* aqueous-phase Si–O bond cleavage by H2O, aided by H₃PO₄, in the SiO_xN_y model cluster Si(NH₂)(OH)₂-OSiH₃, associative attack at 1 molar etchant, with 3 more water molecules included explicitly: ωB97M-V/C-PCM//B3LYP-D4 (remark: this method missed its lab check; in ωB97M-V/SMD it lies below a neighboring minimum, so is no barrier from that side) relative free energy of the second transition structure (H transfer) at 25 °C, with the sum of the isolated reactants set to zero 4.2 kJ mol⁻¹, TS3 free energy referenced to the free reactants (H transfer, 25 °C) 18.9 kJ mol⁻¹
* AlMe3 adsorbed on bare amorphous InGaZnO4, molecularly adsorbed at 0.86 per nm²: HSE06-D3//r2SCAN+rVV10 (remark: not checked against measurements; one small patch, and a learned potential made the glass; at best metastable, as a reacted form is lower in r2SCAN+rVV10) adsorption energy relative to half a TMA dimer in the gas phase -1.92 eV